Calculated properties

B1 Co6 Hf2 (space group Fm-3m), (111) surface plane, 17.2 Å thin film by N12 → work function 4.50 eV
Al3 Ir1 Nb2 (space group P63/mmc) by PET-OMat-S (machine-learned potential) → volume 15.8 Å³ per atom
F6 Na2 Te1 (space group P312) by SevenNet-l3i5 (machine-learned potential) → elastic constant C44 12.81 GPa, highest zone-centre vibration of the computed cell 474.7 cm⁻¹, Poisson's ratio (Hill average) 0.295, longitudinal speed of sound in a polycrystal 3.585 km/s, transverse speed of sound in a polycrystal 1.933 km/s, elastic Debye temperature 255.3 K
Al6 Co2 Ni2 Rh1 Ru1 (space group Pmm2) by MACE-MPA-0 (machine-learned potential) → shear modulus (Hill average) 96.86 GPa, Young's modulus (Hill average) 247.2 GPa, highest zone-centre vibration of the computed cell 377.3 cm⁻¹, energy of mixing from RuCo2Ni3Al6 and RuCo2Rh3Al6 in the Pmm2 structure 0.953 meV/atom, Poisson's ratio (Hill average) 0.276, longitudinal speed of sound in a polycrystal 6.843 km/s